When B diffusion along the Σ9 (114)[1-10] symmetric tilt grain boundary in bcc Mo is calculated with DFT-r2SCAN (remark: this method missed its lab check), the E_seg relative to the most stable bulk Mo site (negative = bound) is -3.45 eV.